{"compound": "Cd4HgS3Te2", "space_group": "Cm", "system": "(010) face, slab thickness = 8.6 Å", "method": "r2SCAN+D4", "calculated lowest direct band-gap energy E_dir [eV]": 1.775}
{"compound": "Si5Ge2Sn3", "space_group": "Imm2", "system": "neutral V_Ge defect (next to 4 Si), supercell size: 30 atoms", "method": "HSE06", "calculated HOMO-LUMO energy gap ΔEHL [eV]": 0.000}
{"compound": "Zr6AlTe2", "space_group": "P31m", "system": "neutral Al_i defect, supercell size: 27 atoms", "method": "HSE06", "density of electronic states g(E) within roughly 0.4 eV on either side of the Fermi level [states/eV per atom]": 0.507}
{"compound": "Li2TeCl6", "space_group": "P-31m", "system": "2D form, 1 layer thick", "method": "r2SCAN+D3(BJ)", "energy of cleavage [J/m²]": 0.18}